{"compound": "PbGeSi7C", "space_group": "Pm", "method": "PET-MAD-S 1.6 (machine-learned potential)", "enthalpy of formation [eV per atom]": 0.29}